Ga4Cr2O9 (space group P-3c1) by r2SCAN -> V/N 9.7 Å3/atom
Ca2Sn3O8 (space group C2/m), no spin by r2SCAN+rVV10 -> V/N 13.7 Å3/atom
ScHfSbO6 (space group P312) by r2SCAN -> V/N 12.1 Å3/atom
MgHgZn2S4 (space group I-42m) by HSE06 -> V/N 22.0 Å3/atom